Computed values

monoclinic ordered Sc0.5In0.5N (#15) / PET-MAD-S 1.6 (machine-learned potential) / V/N 11.9 Å³/atom